First-principles data

compound, symmetry, system, functional, remark, result
Sn₂Li₂S₃, "R3̄m, No. 166", -, r2SCAN+rVV10, -, atomic volume 20.8 A^3/atom
(101̄1)-oriented PbPt₄Ge₆P₆ surface, "R3̄, No. 148", -, GGA-PBEsol, -, γ_surf 1.14 J/m2
Al₂GeTe, "I4̄2d, No. 122", carriers: holes, "PBEsol, with the gap widened to HSE06's", -, optical dielectric constant ε_∞ with the gap opened to match HSE06 10.1; total (electronic + ionic) dielectric constant with the gap shifted to that of HSE06 12.2
AgAl2AsTe2, I-4m2, -, r2SCAN+rVV10, -, theoretical band gap E_g 1.24 eV
Ti₂Sc₂O₇, "C2/m, No. 12", -, Boltzmann equation in r2SCAN, -, "relative coherence contribution to the lattice thermal conductivity at 300 K (BTE, r2SCAN) 8.20 %; κ_L anisotropy (max/min) at 300 K from the r²SCAN phonon BTE 1.18; lattice thermal conductivity along the least conductive direction at 300 K (BTE, r2SCAN) 6.42 W m⁻¹ K⁻¹; mean relative spectral width of the phonon modes at 300 K from Boltzmann transport theory at the r²SCAN level 2.92 %; direction-averaged lattice contribution to the thermal conductivity at 300 K from Boltzmann transport theory at the r2SCAN level 6.87 W m⁻¹ K⁻¹; r²SCAN κ_l,avg at T = 300 K and grain size d = 20 nm 3.2 W m⁻¹ K⁻¹"
BeAlCrSe4, Imma, -, r²SCAN, -, rigidity modulus 50 GPa; E 125 GPa
Sr2Ac3N3H4, I4/mmm, -, "r2SCAN, without spin-orbit coupling, over all directions", -, m_e* 0.39 m_0
Mg4TlPb3, Im-3m, -, r²SCAN, -, atomic volume 25.3 A^3/atom
BiNbO₄ (bismuth niobate), "C2/c, No. 15", "gap: HSE06, wavelength: 450, thickness: 500", "r2SCAN with independent particles and HSE06's gap, at 450 nm", -, refractive index at 450 nm (for photon energies below the direct gap) 2.60; Δn at 450 nm (for hν < direct E_g) 0.247
RuLa₃N₄F, "I4/mcm, No. 140", -, "r2SCAN+rVV10, with independent particles", -, imaginary part of the film's refractive index at 248 nm 1.47; refractive index n of the film at 248 nm 2.47
(112̄1)-oriented GaCd₂AsS₂ surface, "P3m1, No. 156", -, r2SCAN+rVV10, may be polar, γ_surf 0.87 J/m2
Cd₄Mg₄Li, "P3̄m1, No. 164", -, r²SCAN, -, intermediate principal plasma energy normalized to the largest 1; flat-surface solar absorptance 16 %; visible light transmittance of a film 10 nm thick 20 %; −ε′/ε″ (532 nm) 1.79; reflectance (532 nm) 82 %; reflectance contrast between polarisations at 532 nm 4 points
ZrLaN₂, "R3̄m, No. 166", -, r²SCAN, -, formation energy -1.76 eV atom⁻¹
SnGeTe₂, "P2/m, No. 10", -, r2SCAN+rVV10, without scattering by electrons, "lattice thermal conductivity κ_a at 300 K from r2SCAN BTE calculations 3.17 W m⁻¹ K⁻¹; BTE-calculated b-direction phonon thermal conductivity κ_ph at 300 K in r2SCAN 4.51 W m⁻¹ K⁻¹; c-axis lattice thermal conductivity at 300 K from the Boltzmann transport equation with r2SCAN 0.92 W m⁻¹ K⁻¹; isotopically pure average lattice thermal conductivity at 300 K (r2SCAN, BTE) 2.84 W m⁻¹ K⁻¹; max. principal κ_L (300 K, BTE, r2SCAN) 4.51 W m⁻¹ K⁻¹"
(001)-oriented RuFe₄Si₅ surface, "Pmma, No. 51", non-spin-polarized, GGA-PBEsol, -, workfunction 5.00 eV
Sn₄GeSbI, "Fdd2, No. 43", -, r2SCANh, -, theoretical direct gap E_g^dir 0.92 eV; crystal density 5.77 g/cc; signed distance to the hull of all other phases (positive above) 111 meV/atom
BeO (beryllium oxide), "F4̄3m, No. 216", -, DD-r2SCANH, -, energy by which the lowest direct gap exceeds the band gap with the DD-r2SCANH functional 0.91 eV
Al₂Te₃ (aluminum telluride), "Imm2, No. 44", -, r2SCAN+rVV10, -, atomic volume 31.9 A^3/atom
Cs2Sc(HPO3)2F, P-3m1, -, G0W0@r2SCAN (with r2SCAN's spin-orbit coupling added), -, theoretical G0W0+SOC direct band gap 8.54 eV; theoretical minimum direct gap minus fundamental gap from G0W0 with spin-orbit coupling 0.00 eV
LiCu2Mn6Te9, Imm2, "double counting: fixed, bands: r2scan, kelvin: 600, wavelength: 5000", r2SCAN+DMFT at 600 K with no U on the anions and a fixed double counting, -, PM-phase bandgap E_g in the DMFT calculation of optical spectra 0.0 eV; reflectivity at 5000 nm (DMFT) 75 %; absorption coefficient at a wavelength of 5000 nm from dynamical mean-field theory 16.5 per μm; DMFT optical spectral weight below 0.5 eV relative to band theory 69 %; DMFT solar absorptance of a flat surface 66 %; DMFT-calculated visible light transmission (VLT) through a 10 nm metal layer 53 %
Ti3O2N2, Pmmm, -, r²SCAN, -, magnetization M 0.00 μB per atom
PbNb₅Ti₂Zr₂, "P4/mmm, No. 123", -, r²SCAN, -, rigidity modulus 27.6 GPa; E 77.4 GPa
Y₄Sb₃Te₅, "Pmm2, No. 25", -, r2SCAN+rVV10, -, compression modulus 67 GPa
MgTe (magnesium telluride), "Pnnm, No. 58", -, r2SCAN+rVV10, -, magnetization M 0.00 μB per atom